formula & symmetry & system & theory & remark & result \\
\hline
Gd-doped, O-deficient tetragonal Hf$_{0.5}$Zr$_{0.5}$O$_2$ (P42/nmc) with Gd on 12.5% of cation sites and compensating vacancies on 3.12% of O sites & - & in-plane cell vectors of the polar phase's (001) plane scaled by +2% biaxial strain, own orientation of lowest energy, one special quasi-random Hf$_{14}$Zr$_{14}$Gd$_4$O$_{62}$ cell & DFT (LDA) & the same calculation in r2SCAN+rVV10 missed its lab check; the tetragonal cell is distorted, and is tetragonal only on average & tr(ε^S)/3 (static, relative) 31.4; out-of-plane static dielectric constant (constant strain, c axis in plane) 29.5; ε$_{min}$^S (static, smallest principal value) 26.0; median principal value of the static relative permittivity tensor, constant strain 29.5; maximum principal static dielectric constant, strain-clamped 38.7 \\
the reaction CH2CCH2* → CH2CCH* + H* on Si-terminated MnP-type RhSi(011) (axes b < a < c) & - & - & rev-vdW-DF2 & this method missed its lab check & energy barrier for the surface reaction from the adsorbed initial state 1.07 eV; E$_{TS}$ relative to the gas-phase reactant -0.78 eV \\
OH-terminated amorphous SiO$_2$ (4.1 OH nm⁻²) & - & loss peak (mostly the rock of CH3 bonded to N) in the infrared difference spectrum (after less before, reacting groups only, field normal to the surface, 20 cm-1 line width) of the step O-H* + O-SiMe2(NMe2)* → (O)2SiMe2* + HNMe2 (earlier: SiMe2(NMe2)2 binds at O-H and loses NMe2 as HNMe2), lateral cell size 1.5 nm² & r²SCAN+rVV10 & such values missed their lab check in r2SCAN+rVV10; one small patch, and a learned potential made the glass; the product may have lower forms & ν̃_harm 1168 1/cm \\
H-passivated Ge(100)-(2×1), each dimer atom bonded to one H & - & reaction Ge-H* + Sn(NMe2)4 → Ge-Sn(NMe2)3* + HNMe2 (ligand exchange on a hydrogen-ended surface), 1.28 nm² slab cell & r²SCAN+rVV10 & not checked against measurements & activation barrier from the adsorbed state 0.18 eV; apparent activation energy (TS relative to the separated reactants) -0.54 eV; E$_b$,rev referenced to the adsorbed products 1.13 eV; energetic span δE, max(E$_j$ − E$_i$) with state j after state i, desorption included 0.30 eV \\
low-density a-InGaZnO$_4$ model with ρ = 5.24 g·cm⁻³ & - & Ga atom (neighbours O at 1.88, 1.88 and 1.88 Å; H at 1.67 Å; nearest metal In at 3.07 Å; 1.67 Å from the defect) at an O vacancy holding one H (charge +1; as H on metal; the missing O was bonded to 1 In, 2 Ga and 1 Zn; nearest metals Ga at 2.0 Å, Ga at 2.0 Å, Zn at 2.1 Å, In at 2.4 Å and Zn at 3.7 Å) & DFT-r2SCAN & not checked against measurements; a learned potential made the glass; the structure isn't a minimum in HSE06; without the cell's charged background, about 0.2 eV higher per unit of positive charge; with the core hole its sign may differ & initial-state Ga 1s core-level shift (CLS) from the mean Ga binding energy in the defect-free film 0.46 eV; initial-state Ga 1s core-level binding energy shift relative to the same atom in the defect-free structure 0.55 eV \\
bare (110) face of NiAl & - & O atom (bonded to S, and to Al of the surface) of intact adsorbed SO2, θ = 1.08 nm⁻² & PBEsol ΔSCF on r²SCAN+rVV10 geometries & not checked against measurements & O 1s XPS chemical shift referenced to O bonded to S in the free SO$_2$ molecule after addition of the adsorbate-free surface's work function -4.08 eV \\
Σ65 (810)[001] symmetric tilt grain boundary in fcc Cu & - & - & RPBE & not checked against measurements; a lower structure may exist; may depend on the cell's size & work of separation per unit area 2.01 J/m² \\
product complex (PC) for the ligand exchange RhCl(PF3)2(g) + AlI3(g) → RhI(PF3)2(g) + AlClI2(g) & - & singlet & PW6B95-D3(BJ)//ωB97X-D3(BJ) & not checked against measurements & enthalpy relative to the separated reactants at 298 K -227.6 kJ mol⁻¹ \\
vacancy-compensated Sr-doped ZrO$_2$ (monoclinic, P21/c) with 3.12% Sr on cation sites and 1.56% vacancies on O sites & - & σ = 0, single SQS configuration, Zr$_{31}$SrO$_{63}$ & DFT (LDA) & not checked against measurements & energy relative to the polar orthorhombic Pca2_1 phase -26.7 meV per formula unit \\
amorphous In-Zn oxide (In:Zn = 1:2) & - & O atom (bonded to 3 In and 1 Zn at 2.04 to 2.33 Å), defect-free, quenched sample 2 & LAK on r²SCAN geometries & such values missed their lab check; a learned potential made the glass & ¹⁷O NMR quadrupolar coupling parameter C_Q -0.76 MHz \\
dissociation of adsorbed SiFCH3 into adsorbed SiCH3 and F on the Co/Si-terminated CoSi(100) surface & - & - & r²SCAN+rVV10//rev-vdW-DF2 & the same calculation in rev-vdW-DF2 missed its lab check; the slab's lower magnetic state isn't used & energy barrier for the surface reaction from the adsorbed initial state 0.38 eV \\
tetragonal (P42/nmc) HfO2 with La on 6.25% of the cation sites and compensating vacancies on 1.56% of the O sites & - & clamped to the polar phase's (111) plane at +2% biaxial strain, in its own lowest orientation, one quasi-random Hf30La2O63 cell & r²SCAN+rVV10 & not checked against measurements; the tetragonal cell is distorted, and is tetragonal only on average & average ion-clamped dielectric constant ε$_∞$ 4.67 \\
phosphosilicate glass (PSG) with P:Si = 1:8 (Si$_{32}$P$_4$O$_{74}$ model) & - & reaction P-O + H2O → P-OH + H-O of one molecule with one P-O bond, one representative bond, r = 1.57 Å, attacked atom P (neighbors O ×4), leaving atom O (neighbors P ×1, Si ×1, bond angle 132°) & r²SCAN+rVV10 & the glass is a bond-switching model & zero-point vibrational energy correction for the pre-reactive complex with respect to the separated molecule and glass 0.09 eV; zero-point energy correction to the reaction energy (relative to the free gas and the empty glass) 0.10 eV \\
free-standing HfO$_2$ slab (parent phase: monoclinic P21/c, orientation: (001), cation layers: 7) & - & bare surfaces & r²SCAN+rVV10 & the same calculation in HSE06 missed its lab check; the k-mesh can miss a band edge & ionization energy from the bulk VBM averaged over both surfaces 7.76 eV \\
acetylacetone (enol) adsorbed on Si(100)-(2×1), with one H on each dimer atom & - & coverage 0.85 per nm², reacted: C5H9O2 (with H from the surface, on Si) & r²SCAN+rVV10 & not checked against measurements; other products may be lower & reactive adsorption energy E$_{ads}$ vs. gas-phase adsorbate (more negative = stronger binding) -1.13 eV \\
α-Al2O3 & R-3c & interstitial O, charge -1, spin 1/2, about C2 symmetry, nucleus: Al with 6 O at 1.82 to 2.02 Å, 3.95 Å from the atom with the most spin, mean of 2 alike & PBEsol on HSE06 geometries & this charge is never the stable one; the isotropic part lacks core polarization & ²⁷Al isotropic hyperfine coupling constant 13.2 MHz; ²⁷Al dipolar hyperfine coupling b (A$_∥$ = a$_{iso}$ + 2b) 1.29 MHz \\
CH on Te's site in free-standing monolayer 2H-MoTe2 & - & - & dielectric-dependent range-separated hybrid r²SCAN & a charge is only barely stable; such values missed their lab check & donor level (0/+) above E$_v$ 0.06 eV; donor level (0/+) below E$_c$ 1.84 eV; ε(+1/0) − E$_{vac}$ -5.34 eV \\
the reaction Pt(CH3)(Cp)* → Pt(Cp)* + CH3* on Si-terminated PtSi(011) (axes b < a < c) & - & - & RPBE//rev-vdW-DF2 & the surface itself rearranges; the saddle is mainly another motion than the bond's breaking & energy barrier for the surface reaction from the adsorbed initial state 0.18 eV \\
dissociation of adsorbed CH3CNC(CH2)CH2 into CH2C(CH2)NCCH2* and H* on Al-terminated θ-CuAl2(001) & - & - & rev-vdW-DF2 & the surface itself rearranges & C–H distance in the transition state, breaking bond 1.56 Å; transition-state imaginary-mode wavenumber with immobile slab atoms, sign dropped 1018 1/cm; total net Bader charge of the adsorbed species in the TS geometry -2.79 e; ZPE difference between transition state and initial state -0.16 eV \\
HfO$_2$ in the tetragonal P42/nmc phase with 6.25% lanthanum and 3.12% tungsten substitution on the cation sublattice & - & σ = 0, single SQS configuration, Hf$_{29}$La$_2$WO$_{64}$ & DFT-PBEsol & not checked against measurements; the tetragonal cell is distorted, and is tetragonal only on average & min(a$_{pc}$, b$_{pc}$, c$_{pc}$) 5.085 Å; intermediate pseudocubic lattice parameter 5.103 Å; largest pseudocubic lattice parameter 5.205 Å \\
gaseous WOF & - & 10 Pa in 100 Pa of N2 & unimolecular rate theory on CCSD(T)//PBE0-D3(BJ) & the same calculation in ωB97M-V missed its lab check on main-group rates; spin-orbit coupling is treated only roughly; a ground state's spin is unsure & log10 of the upper limit to the total single-step unimolecular decomposition rate in s⁻¹ at 100 °C -67.5; log10 of the upper limit to the total single-step unimolecular decomposition rate in s⁻¹ at 200 °C -51.2; log10 of the upper limit to the total single-step unimolecular decomposition rate in s⁻¹ at 300 °C -40.6; log10 of the upper limit to the total single-step unimolecular decomposition rate in s⁻¹ at 400 °C -33.2 \\
coherent epitaxial Ta film on Rh(110) & - & - & DFT-PBEsol & the same calculation in r2SCAN+rVV10 missed its lab check on wetting & energy per atom to add ML 1, referenced to strain-free bulk metal (negative if wetting) -0.52 eV; ΔE per atom for adding monolayer 2 from unstrained bulk metal 0.30 eV; ΔE per atom for adding monolayer 3 from unstrained bulk metal 0.22 eV; Δγ for the first monolayer, bulk-metal reference -0.82 J/m²; average energy per atom to desorb the whole first monolayer as free atoms 9.45 eV; energy per atom for the first ML to go subsurface, under the outermost substrate layer -0.96 eV \\
product complex (PC) for the ligand exchange TiF$_4$(g) + AlH$_3$(g) → TiHF$_3$(g) + AlH$_2$F(g) & - & S = 0 & ωB97X-D3(BJ) & - & r(Al–F) for the bond made in the reaction 1.80 Å; Mayer bond order of the new Al–F bond made by the reaction 0.61 \\
C$_2$H$_4$ on Pt(111) & - & - & r²SCAN+rVV10//rev-vdW-DF2 & the same calculation in rev-vdW-DF2 missed its lab check on binding energies & adsorption Gibbs free energy ΔG$_{ads}$(T, p) at T = 200 °C and p = 10 Pa, harmonic approximation -0.50 eV; adsorption Gibbs free energy ΔG$_{ads}$(T, p) at T = 300 °C and p = 10 Pa, harmonic approximation -0.25 eV; adsorption Gibbs free energy ΔG$_{ads}$(T, p) at T = 400 °C and p = 10 Pa, harmonic approximation 0.00 eV \\